CaGa2P2 [P63/mmc], Se on P's site, in the growth that favours it most
functional: r2SCAN with HSE06 band edges
remark: further charges may be stable
formation energy (charge +1, Fermi level at VBM): 1.58 eV
formation energy (charge 0, Fermi level at VBM): 2.32 eV
formation energy (charge -1, Fermi level at VBM): 2.97 eV

Hf₂Ni₁₂P₇ [P6̄]
functional: r2SCAN
nearest-neighbour Ni–P distance: 2.15 angstrom
nearest-neighbour Hf–P distance: 2.76 angstrom

YCoNiSi₂ (001) surface [I4̄m2], terminated by Si over CoNi
functional: r2SCAN
work function φ: 4.70 eV

AgCuInGaTe₄ [I4̄], Sn substitutional on In (Sn_In)
functional: r2SCAN+rVV10 with HSE06 band edges
number of unpaired electrons in the +1 charge state: 0.00
number of unpaired electrons in the 0 charge state: 1
number of unpaired electrons in the -1 charge state: 0.00